Calculated properties

With rev-vdW-DF2, we obtain for Zr in place of one Mo atom 0.7 Å below the Mo(111) surface a height of Zr above the clean surface's top atoms of -0.47 Å, a displacement of Zr from the lattice site of 0.26 Å, a distance from Zr to the nearest Mo of 2.76 Å, a Bader charge of Zr of 0.85 e and a largest displacement of a host atom of 0.23 Å.
With optB86b-vdW on r2SCAN geometries, we obtain for Ca on Rh's site in RhAl [Pm-3m] (rich limits set by the pure elements or spontaneous vacancies, ignoring other compounds) (remark: not checked against measurements; may not be converged with the cell's size) a solution energy (Rh-rich, Ca from bulk Ca) of 3.73 eV and a solution energy (Al-rich, Ca from bulk Ca) of 1.99 eV.
With r2SCAN+rVV10, we obtain for O adsorbed on clean Au(111), coverage 3.4 nm⁻² (0.87 nm² surface cell) (remark: a rebuilt layer, which a real surface needn't reach; this method missed its lab check on level shifts) a work function of 5.72 eV and a change in work function from the unmodified surface of 0.45 eV.
With optB88-vdW//rev-vdW-DF2, we obtain for the reaction SiH2I2* → SiHI2* + H* on Si-terminated MnP-type RhSi(011) (axes b < a < c) precovered with 4.4 CH2CHCH2 per nm² (surface cell area 1.58 nm²) (remark: the same calculation in rev-vdW-DF2 missed its lab check on clean surfaces' barriers; the barrier may be too low, as DFT didn't follow the whole path) an activation barrier from the adsorbed reactant of 1.37 eV and an energy of the transition state relative to the gas-phase reactant of 0.73 eV.
With r2SCAN+rVV10, we obtain for one Cs atom on free-standing monolayer GaS with one S vacancy in the upper face (where it lands from above, in a periodic sheet of 63 atoms) a highest filled level relative to the vacuum (on the atom's side) of -3.70 eV and a lowest empty level relative to the vacuum (on the atom's side) of -3.08 eV.
With rev-vdW-DF2 on r2SCAN+rVV10 geometries, we obtain for the reaction Si-OH + HBr → Si-Br + H2O of one molecule with one Si-OH bond in a-SiO₂ with OH:Si = 1:6 (Si₃₆O₇₅H₆ cell) (for a representative 1.61 Å bond between the Si under attack (bound to 4 O) and the leaving-group O (bound to 1 H and 1 Si, bond angle 121°)) (remark: barely checked against measurements; the glass is a bond-switching model; probably about 0.2 eV too low, to judge by coupled cluster on molecules; the highest of 2 saddles; a higher saddle may lie on the way) an activation barrier (from the molecule's lowest state beside the bond) of 1.39 eV.
With PBEsol at r2SCAN's lattice, we obtain for a defect pair of a magnesium atom occupying a gallium lattice site and a silicon atom occupying a gallium lattice site in β-Ga₂O₃ (charge 0, at a 6-fold site of Ga and a 4-fold site of Ga, C1 symmetry, local vibrational mode: the highest of 4, mainly a stretch of O-Si) (remark: its lab check passed, but had no case like this) a harmonic wavenumber of 909 cm-1.
With rev-vdW-DF2//r2SCAN+rVV10, we obtain for the reaction O-H* + O-SiH(NMe2)2* → (O)2SiH(NMe2)* + HNMe2 (later ligand exchange; following O-H* + SiH(NMe2)3 → O-SiH(NMe2)2* + HNMe2; the grafted Si is bonded to one O of the surface) on hydroxylated monoclinic HfO2(001), with 7.6 bridging OH per nm² (1.06 nm² cell) (remark: r2SCAN+rVV10 missed its lab check on barriers; a higher saddle may lie on the way; a lower path may exist) an activation barrier of 0.82 eV.
With detailed balance with unit sticking on RPBE//rev-vdW-DF2, we obtain for Hacac adsorbed on Al-terminated Ni2Al3(10-11) (Hacac: acetylacetone (enol)) (remark: the same calculation in rev-vdW-DF2 missed its lab check on binding energies) a log10 of the desorption rate constant in s⁻¹ (200 °C) of 4.3, a log10 of the desorption rate constant in s⁻¹ (300 °C) of 6.9 and a log10 of the desorption rate constant in s⁻¹ (400 °C) of 8.8.
With DFT-r2SCAN, we obtain for interstitial Co in amorphous SrTiO₃ (charge q = +3, EF − E_VBM = Eg/2, mean of the per-cell minimum-energy sites) (remark: not checked against measurements; a learned potential made the glass) a solution energy (against bulk Co) of 0.86 eV and a solution energy (against a free Co atom) of -3.77 eV.
Calculations on a C atom (bonded to 3 H and N; C-N 1.50 Å) of intact adsorbed HNMe2 on F/AlN(0001) at θ = 0.75 F per surface Al (at a coverage of 1.00/nm²) with r2SCAN+rVV10 (remark: the slab has an unscreened polarization field; a bond of the surface opens) yield a shortest bond length C-H of 1.08 Å, a longest bond length C-H of 1.09 Å and a height above the adsorbate-free surface's top heavy atom of 1.3 Å.
Calculations on GaP (F-43m) with Ge on 6.25% of the Ga sites (1.5×10²¹ cm⁻³) (periodic array of neutral dopants, at the undoped r2SCAN lattice, no spin-orbit coupling) with DFT-r2SCAN (remark: not checked against measurements) yield a shift on doping of the lowest level into which the conduction band edge splits of -0.178 eV, a spectral weight of the lowest level into which the conduction band edge splits of 80 %, a shift on doping of the second-lowest level into which the conduction band edge splits of 0.157 eV and a spectral weight of the second-lowest level into which the conduction band edge splits of 17 %.
With r2SCAN + transition-state theory, we obtain for a-In-Ga-Zn-O (In:Ga:Zn = 10:1:1) containing an H_i defect (177-atom cell, configuration 7) (remark: a learned potential made the glass; not checked against measurements) a ratio of the proton's diffusivity to the deuteron's (at 100 °C) of 2.0, a ratio of the proton's diffusivity to the deuteron's (at 200 °C) of 1.9, a ratio of the proton's diffusivity to the deuteron's (at 300 °C) of 1.9 and a ratio of the proton's diffusivity to the deuteron's (at 400 °C) of 1.8.
Calculations on Si–Si bond scission in SiH₃-SiH₃ (Si cluster model) by aqueous HF₂⁻ (extra explicit waters: 4, etchant: 1 M, mechanism: associative) with ωB97M-V/SMD//B3LYP-D4 (remark: this method missed its lab check) yield a Gibbs energy of the reactant complex relative to the separated reactants (25 °C) of 27.9 kJ/mol, a Gibbs energy of the first transition state relative to the separated reactants (Si-F forms, 25 °C) of 70.8 kJ/mol, a Gibbs energy of the first intermediate relative to the separated reactants (adduct, 25 °C) of 60.6 kJ/mol, a Gibbs energy of the second intermediate relative to the separated reactants (with the bond broken and a new group on the center, 25 °C) of 86.9 kJ/mol, a Gibbs energy of the third transition state relative to the separated reactants (2 H transfers, 25 °C) of 97.0 kJ/mol and a Gibbs energy of the product complex relative to the separated reactants (25 °C) of -78.9 kJ/mol.
With LAK on r2SCAN geometries, we obtain for a Ga atom (bonded to 4 O at 1.79 to 1.87 Å) in amorphous ternary oxide containing gallium and zinc in a mole ratio of 1 to 1 (defect-free, melt-quenched sample 5) (remark: such values missed their lab check; a learned potential made the glass) a quadrupole coupling C_Q of ⁷¹Ga of -19.7 MHz.
Calculations on a surface Cu atom (bonded to 8 Cu, and to As of the adsorbate; 0.1 Å above the adsorbate-free surface's top heavy atom) beside intact adsorbed AsH3 on clean Cu(100) (at a coverage of 0.99/nm²) with PBEsol ΔSCF on r2SCAN+rVV10 geometries (remark: its lab check passed, but had no case like this) yield a core-level Cu 2p3/2 binding energy (from the Fermi level, calibrated to one measured line) of 932.85 eV and a core-level Cu 2p3/2 binding-energy shift (relative to the substrate's own line) of 0.04 eV.
With DFT-PBEsol, we obtain for N at the Cu(001)/TiN(001) coincidence interface (Γ = 1/0.83 atoms/nm², 13:9 interface supercell, twisted by 33.7°, TiN lattice strained 1.5% and 1.5%) (remark: not checked against measurements; an idealized interface, with no sites tried inside the TiN) a segregation energy from an interstitial site in bulk Cu (negative if bound) (most stable site) of -1.52 eV.
Calculations on cadmium diffusion via vacancies in titanium silicide TiSi [Pnma] (Si-site substitution plus Si vacancy, b < c < a cell convention, element-rich limits at the elemental phases or spontaneous vacancy onset, ignoring other compounds) with optB86b-vdW on r2SCAN geometries (remark: the same calculation in r2SCAN missed its lab check; an upper bound; diffusion in real samples may be far faster) yield an activation energy of diffusion with equilibrium vacancies (Ti-rich) of 4.10 eV and an activation energy of diffusion with equilibrium vacancies (Si-rich) of 5.64 eV.
With HSE06 ΔSCF on r2SCAN geometries, we obtain for a Ga atom (with a share of the trapped electrons; neighbours O at 1.85, 1.98 and 1.98 Å; nearest metal Ga at 2.53 Å; 1.54 Å from the defect) at an O vacancy with one H 2.0 Å away (charge -1; as H on metal; the missing O was bonded to 3 Ga; the metals nearest to the vacant site are Ga at 1.2 Å, Ga at 1.5 Å, Ga at 2.9 Å, Ga at 3.3 Å and Ga at 3.5 Å) in amorphous Ga-Zn oxide (Ga:Zn = 5:1) (remark: not checked against measurements; a learned potential made the glass; metals trap two of the electrons; includes a lasting rearrangement of the glass; without the cell's charged background, about 0.2 eV higher per unit of positive charge) a core-level Ga 2p binding-energy shift (relative to its element's mean in the defect-free film) of -0.27 eV.
Calculations on a defect pair of a nitrogen atom occupying an oxygen lattice site and a zinc atom occupying an indium lattice site in bixbyite In₂O₃ (charge +3, spin 1/2, on the In site with 6 O at a mean 2.19 Å, about C1 symmetry, nucleus: N with 2 O at 1.33 Å and 1 Zn at 1.93 Å, part of the defect and with the most spin) with DD-PBE0 on HSE06 geometries yield an isotropic ¹⁴N hyperfine coupling a of 41.3 MHz, an axial ¹⁴N hyperfine coupling b (A∥ = a + 2b) of 36.4 MHz, a quadrupole coupling eQVzz/h of ¹⁴N of 4.76 MHz and a net spin on the atom (in its Voronoi cell) of 0.587 electrons.
With DFT-r2SCAN, we obtain for an In atom (bonded to 6 O; 3.82 Å from the defect) at an O vacancy with one H 2.5 Å away (charge -1; as H on metal; the missing O was bonded to 3 In and 1 Zn; the metals nearest to the vacant site are In at 1.6 Å, In at 1.8 Å, Zn at 2.7 Å, In at 2.7 Å and In at 3.3 Å) in In-Ga-Zn oxide (amorphous, 5:1:3 metal atomic ratio) (remark: not checked against measurements; a learned potential made the glass; metals trap two of the electrons, and in HSE06 such forms are almost never as stable as charge +1; without the cell's charged background, about 0.2 eV higher per unit of positive charge; with the core hole its sign may differ) an initial-state In 1s binding-energy shift (relative to its element's mean in the defect-free film) of 0.15 eV and an initial-state In 1s binding-energy shift (relative to the same atom without the defect) of -0.03 eV.
With RPBE on r2SCAN geometries, we obtain for a palladium atom occupying a nickel lattice site in nickel silicide Ni₃Si [Pm3̄m] (remark: not checked against measurements) a solution energy (against bulk Pd and bulk Ni) of 0.39 eV.
With r2SCAN ΔSCF on r2SCAN+rVV10 geometries, we obtain for a surface Ta atom (bonded to 3 N, and to 2 Cl of the adsorbate; level with the adsorbate-free surface's top heavy atom; one of 2 alike) beside reacted MoCl5 (split into Cl2Mo (on Ta) and 3 × Cl (on Ta)) on bare θ-TaN(0001), ending in Ta (at a coverage of 1.12/nm²) (remark: its lab check passed, but had no case like this; the surface is metastable, as it has a lower form; other products may be lower) a core-level Ta 4f7/2 binding-energy shift (relative to the substrate's own line) of -0.41 eV, an initial-state part of the Ta 4f7/2 shift (relative to the substrate's own line) of -0.03 eV and a final-state (screening) part of the Ta 4f7/2 shift (relative to the substrate's own line) of -0.38 eV.
Calculations on palladium in place of an ruthenium atom in amorphous Ru₄₆W₂₈N₂₆ (average over sites) with RPBE on r2SCAN geometries (remark: not checked against measurements; a learned potential made the glass; only 2 sites gave a value) yield a substitution energy (against bulk Pd and bulk Ru) of 0.43 eV.
With PBEsol on HSE06 geometries, we obtain for a defect pair of a chlorine atom occupying an oxygen lattice site and a gallium atom occupying a zirconium lattice site in monoclinic ZrO₂ [P2₁/c] (charge +1, spin 1/2, on the O site with 3 Zr at a mean 2.09 Å, about C1 symmetry, nucleus: Cl with 1 Ga at 2.34 Å and 2 Zr at 2.50 to 2.62 Å, part of the defect, 2.87 Å from the atom with the most spin) (remark: this charge is never the stable one; the isotropic part lacks core polarization; in a test radical the isotropic part was over 25% off the all-electron value) an isotropic ³⁵Cl hyperfine coupling a of 2.03 MHz and an axial ³⁵Cl hyperfine coupling b (A∥ = a + 2b) of 4.56 MHz.
With ωB97M-V/SMD//B3LYP-D4 with 12 explicit outer waters, we obtain for [TaO(C₂H₃O₂)(OH)₄]²⁻(aq) (octahedral, singlet, ligand bound by 1 carboxyl O; ligand, in any protonation state: acetate) a total intrinsic atomic orbital charge on the outer waters of -0.66 e.
With harmonic transition-state theory on optB88-vdW//rev-vdW-DF2, we obtain for the reaction HCOOH* → HCO* + OH* on Ir(211) precovered with 1.6 hfac per nm² (1.82 nm² cell, hfac: hexafluoroacetylacetonate) (remark: the same calculation in rev-vdW-DF2 missed its lab check on clean surfaces' barriers; the barrier may be too high, as the path starts above the reactants' lowest state) a log10 of the forward rate constant in s⁻¹ (200 °C) of 1.9, a log10 of the forward rate constant in s⁻¹ (300 °C) of 3.6, a log10 of the forward rate constant in s⁻¹ (400 °C) of 4.8 and a log10 of the backward rate constant in s⁻¹ (300 °C, per site at unit coverages) of -1.4.
With r2SCAN+rVV10, we obtain for the reaction O-H* + AlMe2(OiPr) → O-AlMe(OiPr)* + CH4 (first ligand exchange) on Si(100)-(2×1), with one OH and one H on each dimer, and every OH on the same side of the row (1.18 nm² cell) (remark: its k-points omit Γ, so the gap may be too wide) a highest occupied level of the slab (before the step, relative to vacuum) of -4.94 eV, a lowest unoccupied level of the slab (before the step, relative to vacuum) of -3.39 eV and a highest occupied level of the slab (after the step, with any gaseous product gone, relative to vacuum) of -4.60 eV.
Calculations on a Zn atom (bonded to 4 O; 4.00 Å from the defect) at an O vacancy (charge 0; the missing O was bonded to 2 In, 1 Ga and 1 Zn; nearest metals In at 1.7 Å, Ga at 1.8 Å, In at 2.7 Å, Zn at 2.7 Å and Ga at 3.6 Å) in amorphous In-Ga-Zn oxide (In:Ga:Zn = 3:1:2) with LAK on r2SCAN geometries (remark: such values missed their lab check; a learned potential made the glass) yield a quadrupole coupling C_Q of ⁶⁷Zn of -14.0 MHz.
With r2SCAN+rVV10//rev-vdW-DF2, we obtain for the reaction RuF5* → RuF4* + F* on Al-terminated RuAl(100) precovered with 5.6 CH3 per nm² (1.07 nm² cell) (remark: this method puts whole depositions too far uphill; the layer rearranges into a higher form than its reference, and a lower one may exist) a reaction energy (each species adsorbed separately) of -1.65 eV.
Calculations on the reaction CH3CH2I* → CH2CH2I* + H* on Ru(0001) precovered with 1.3 PhEt per nm² (1.59 nm² cell, PhEt: ethylbenzene) with rev-vdW-DF2 (remark: this method missed its lab check on clean surfaces' barriers; a reactant or product has no intact minimum; the clean surface's cell may differ in width; the clean surface's value is doubtful; further bonds break past the saddle) yield an energy of the transition state less that on the clean surface, both relative to the gas of 0.23 eV.
Calculations on the reaction CO2* → CO* + O* on Al/Cu-terminated θ-CuAl2(101) with harmonic transition-state theory on r2SCAN+rVV10//rev-vdW-DF2 (remark: the same calculation in rev-vdW-DF2 missed its lab check on barriers; the surface itself rearranges) yield a log10 of the forward rate constant in s⁻¹ (200 °C) of 5.8, a log10 of the forward rate constant in s⁻¹ (300 °C) of 7.1, a log10 of the forward rate constant in s⁻¹ (400 °C) of 8.1, a log10 of the backward rate constant in s⁻¹ (300 °C, per site at unit coverages) of -1.2 and a log10 of the reaction probability per collision from the gas (300 °C) of -2.1.